Computed values

At the vdW-DF level, Fe1 La1 Si3 in I4mm, #107 ([110] axis strained uniaxially by -1.5%) shows a DOS within ~0.2 eV of E_F of 0.459 states/eV per atom. At the DFT (r2SCAN) level, Sb1 Sc1 Te1 in P4/nmm, #129 shows a mass per unit volume of 6.378 g cm⁻³, a mean nearest-neighbor separation of 3.019 Å, a unit-cell edge length a of 4.161 Å, a length of lattice vector c of 8.850 Å and a mean distance d_avg of the 8 nearest atoms from the Sb site of 3.077 Å. At the DFT (PBEsol) level, C13H11Br2N2Sb in Cm, #8 ((001)-plane biaxial strain: +2%, cell clamped out of plane) (remark: doubtful) shows a hole conductivity effective mass (directional harmonic mean) of 8.078 m0. According to DFT (PBEsol), Fe5GaIn2 in P4/mmm (at 15 GPa) has an atomic volume of 12.3 Å^3/atom. At the PET-OMAD-S (machine-learned potential) level, orthorhombic NiGe ([001] axis strained uniaxially by -0.5%) shows a strain energy of 0.117 meV per atom and a longitudinal stress in uniaxial tension (+) or compression (−) of -0.561 GPa. According to AM05, Ge7 Si1 in P-4m2, #115 ([001] axis strained uniaxially by +3%) has an atomic volume of 23.1 Å^3/atom. According to SOGGA11, Cu2WSe5 in C2/m has a DOS within ~0.4 eV of E_F of 0.469 states/eV per atom. According to DFT (LDA), Sc3CoPt2 in P4/mmm has a DOS within ~0.2 eV of E_F of 0.652 states/eV per atom, a spin polarization near the Fermi level of -2.31 % and a max. atomic spin moment m_s of 0.136 μ_B. According to DFT (r2SCAN), Ir4 S3 Sb4 Se1 in R3, #146 has a hole conductivity effective mass (directional harmonic mean) of 0.475 m0. At the MACE-MPA-0 (machine-learned potential) level, Co6 Mo1 Ti8 W1 in I4/mmm, #139 shows a formation energy per atom of -0.30 eV per atom. At the RPA@r2SCAN level, Ca1 H6 Mg1 Sr1 in P3m1, #156 shows a formation energy per atom of -0.49 eV per atom. At the LAK level, Ba1 Cu2 Ni1 in R3m, #160 (+2% isotropic strain within the (0001) plane) shows a DOS within ~0.2 eV of E_F of 0.547 states/eV per atom and an average v_F of 5.196 10⁵ m/s. At the N12 level, Ag1 Al2 Hg1 O4 in P-6m2, #187 (in the unit cell of AgAuAl2O4) shows a DOS within ~0.2 eV of E_F of 0.346 states/eV per atom. According to DFT (r2SCAN), Al1 Au1 B4 in P6/mmm, #191 has a mass per unit volume of 7.745 g cm⁻³, a mean nearest-neighbor separation of 2.006 Å, a unit-cell edge length a of 3.030 Å, a length of lattice vector c of 7.203 Å and a mean distance d_avg of the 12 nearest atoms from the Al site of 2.316 Å. At the optB88-vdW level, KS in Fm-3m shows an atomic volume of 32.5 Å^3/atom. At the rev-vdW-DF2 level, Nb2 S6 W1 in P-6m2, #187 shows a DOS within ~0.2 eV of E_F of 0.589 states/eV per atom. At the DFT (r2SCAN) level, Cl7 Sr1 Ta1 in P2_1/m, #11 (remark: doubtful) shows an effective mass of electrons of 2.41 m0. According to MACE-MPA-0 (machine-learned potential), Sc4ZrAg in P4/mmm (+0.8% biaxial strain in the (001) plane) has an atomic volume of 23.3 Å^3/atom. According to hybrid DFT (HSE06), Al3 As3 Ga5 P5 in Pm, #6 has a calculated minimum vertical band gap of 1.204 eV. According to optB86b-vdW, Co3 Cu6 Ti1 Zr2 in Fmmm, #69 (+1.6% isotropic strain within the (001) plane) has a DOS within ~0.4 eV of E_F of 0.379 states/eV per atom. According to DFT (PBEsol), CaFeOTe in P21/m has an atomic volume of 19.4 Å^3/atom. At the hybrid DFT (HSE06) level, Be3ZnS2Te2 in P3m1 shows a calculated minimum vertical band gap of 1.722 eV. At the PBEsol+DMFT level, Fe3PtNi4 in C2/m (-1.5% biaxial strain in the (010) plane) shows a largest screened d-shell local moment in the paramagnetic phase of 2.320 μ_B and a maximum instantaneous local moment of a d shell of 2.631 μ_B. According to r2SCAN0, Cs2CdClI3 in Immm has a calculated energy gap of 3.86 eV. According to DFT (PBEsol), Hf8 Si1 in I4/mmm, #139 has a lowest optical-branch frequency at the BZ center (negative for an imaginary mode) of 75.55 cm^-1. At the rVV10 level, C4H10N4S2 in P-1, #2 (P = 4 GPa) (remark: doubtful) shows an effective mass of electrons of 2.25 m0. At the r2SCAN+D3(BJ) level, In1 Sb1 Se1 Te2 in R3m, #160 shows a mass per unit volume of 6.297 g cm⁻³ and a mean nearest-neighbor separation of 2.921 Å. At the DFT (PBEsol) level, Ga4 Sn1 Te7 in Pc, #7 shows a hole conductivity effective mass (directional harmonic mean) of 0.411 m0. According to DFT (PBEsol), As1 S3 Tl3 in R3m, #160 (-1.6% isotropic strain within the (0001) plane) has a lowest optical-branch frequency at the BZ center (negative for an imaginary mode) of 26.50 cm^-1. At the DFT (r2SCAN) level, Ba3 O6 Se1 in R-3, #148 shows an effective mass of electrons of 0.61 m0. According to DFT (r2SCAN), Al4 Co5 Ti1 in P4/mmm, #123 (uniaxial ε_[110] = +3%, ε_⊥ = 0) has a DOS within ~0.2 eV of E_F of 0.436 states/eV per atom, a spin polarization near the Fermi level of 57.58 % and a max. atomic spin moment m_s of 0.772 μ_B. At the GLLB-SC level, Rb1 Te1 in P-62m, #189 (P = 1 GPa) shows a hole conductivity effective mass (directional harmonic mean) of 1.436 m0.